| Crystal | Symmetry | Case | Theory | Remark | Result |
|---|---|---|---|---|---|
| SiAs$_2$ (silicon diarsenide) | - | neutral silicon-site vacancy (V$_{\mathrm{Si}}$) (site 1 of 2) in a sheet, 48-atom simulation cell, As-rich chemical potentials | r2SCAN+rVV10 | doubtful: it includes the strain energy of another functional's geometry | ΔE$_f$ 2.6 eV |
| Mg$_2$SiZn | Amm2 | - | WC | - | theoretical E$_{gap}$ 0.0 eV |
| Co$_2$Sc$_3$Zn$_3$ | P$\bar{6}$2m | neutral zinc-site vacancy (V$_{\mathrm{Zn}}$), supercell size: 24 atoms, reference: pure elements | HSE06 | doubtful: it includes the strain energy of another functional's geometry | ΔE$_f$ 1.0 eV |
| niobium gallium carbide MAX phase(11$\bar{2}$0) surface | P6$_3$/mmc | slab thickness = 4.7 Å | HSE06 | - | theoretical E$_{gap}$ 0.0 eV |
| AgW$_3$(010) surface | Immm | slab thickness = 6.6 Å | r2SCAN | - | mean distance to the closest neighbouring atom 2.690 Å; slab thickness d between the centres of the outermost atoms 4.713 Å; shortest interatomic distance d$_{min}$ 2.627 Å |
| LaY3LuP5 | Cm | - | r2SCAN | - | DOS near E$_F$ (about ±0.4 eV) 0.085 states/eV per atom |
| La2Ir2O7 | Fd-3m | P substituting for O (next to 4 La), 1 in 28 | r2SCAN | - | DOS near E$_F$ (about ±0.4 eV) 0.365 states/eV per atom |
| InPdU | P$\bar{6}$2m | nickel substitutional on palladium (Ni$_{\mathrm{Pd}}$) (next to 6 In and 3 U), Ni doping level: 16.7% | r2SCAN | - | DOS near E$_F$ (about ±0.4 eV) 1.116 states/eV per atom; spin polarisation of the electronic states near the Fermi level 53.69 %; total magnetization of the cell 15.58 Bohr magnetons; maximum local spin moment 2.475 Bohr magnetons |
| Al$_8$Fe$_4$Zr | I4/mmm | neutral iron antisite on the aluminum site (Fe$_{\mathrm{Al}}$) (12-fold site), 26-atom simulation cell | PBEsol+DMFT | - | maximum PM-phase persistent d-shell moment 1.503 Bohr magnetons; max. instantaneous d moment 2.154 Bohr magnetons |
| F$_4$HgNa$_2$ | C2/m | - | r2SCAN | - | unit-cell edge length a 12.20 Å; b lattice parameter 3.351 Å; lattice parameter c 5.663 Å; mass density 5.186 g/cm3; mean distance to the closest neighbouring atom 2.194 Å; conventional-cell β 116.9 ° |
| Hf4Sb2AsP | P-3m1 | neutral As interstitial, 32-atom cell | r2SCAN | - | maximum displacement of a host atom from its unrelaxed position 0.446 Å |
| NiPdSn(100) surface | P2$_1$/m | slab thickness = 7.7 Å | PET-OMat-S (machine-learned potential) | - | surface energy γ 1.2 J m⁻² |